Simulation summary

[rev-vdW-DF2] Sc2AsSe (P6_3/mmc, hexagonal): theoretical bandgap = 0.00 eV